{"compound": "Ca3CuAg", "space_group": "P21/m", "method": "r2SCAN", "bulk modulus K [GPa]": 32}
{"compound": "Y2Sc2Sn2O", "space_group": "I4/mmm", "method": "r2SCAN", "bulk modulus K [GPa]": 86}